Calculated properties

According to r2SCAN with HSE06's shift, amorphous Si56Zr23B21 oxide (remark: a learned potential made the glass) has a calculated E_g (Tauc) of 6.01 eV and an index of refraction (n) for 633 nm light of 1.622.
According to a learned potential, a-(Al2O3)0.328(Y2O3)0.291(SiO2)0.267(TiO2)0.113 has a density of 3.786 g/cm3, an atomic density (N) of 77.71 atoms/nm³ and a mean cation coordination number of 5.187.
According to DFT-r2SCAN, amorphous Al37Y25Si24B14 oxynitride with 50% N (remark: a learned potential made the glass) has a DC dielectric constant of 11.8.
At the r2SCAN with HSE06's shift level, a-Al0.5Si0.5O0.875N0.583 (remark: a learned potential made the glass) shows a calculated E_g (Tauc) of 5.35 eV and an index of refraction (n) for 633 nm light of 1.803.
At the r2SCAN with HSE06's shift level, amorphous C95B5 at 3.159 g/cm³ (remark: a learned potential made the glass; this method failed a lab check: refractive index) shows an index of refraction (n) for 633 nm light of 2.958.
At the DFT-r2SCAN level, Fe64Co20Ta6B10 metallic glass (at.%) (remark: a learned potential made the glass) shows a density of 8.622 g/cm3, a mean coordination number (MCN) of 12.5, an average nearest-neighbor bond length of 2.539 Å and an E_form of 0.0573 eV atom⁻¹.
At the r2SCAN with HSE06's shift level, amorphous Si24Ag20S56 (remark: a learned potential made the glass; this method failed a lab check: Tauc gap, between like materials) shows a calculated E_g (Tauc) of 2.83 eV.
According to DFT-r2SCAN, amorphous Ca68Zr20La7Mg5 (remark: a learned potential made the glass) has a density of 2.475 g/cm3, a mean coordination number (MCN) of 12.2, an average nearest-neighbor bond length of 3.747 Å and an E_form of 0.154 eV atom⁻¹.
According to DFT-r2SCAN, a-Si0.69Ca0.31O0.759N0.621 (remark: a learned potential made the glass) has a DC dielectric constant of 9.42.
According to r2SCAN with HSE06's shift, a-Ge49Sb20S31 (at.%) (remark: a learned potential made the glass) has an index of refraction (n) for 1550 nm light of 4.434.
At the DFT-r2SCAN level, amorphous Si80B20 oxynitride with 60% N (remark: a learned potential made the glass) shows a DC dielectric constant of 6.38.
At the DFT-r2SCAN level, amorphous Ni50B38Fe12 (remark: a learned potential made the glass) shows a density of 7.557 g/cm3, a mean coordination number (MCN) of 11.4, an average nearest-neighbor bond length of 2.304 Å and an E_form of -0.117 eV atom⁻¹.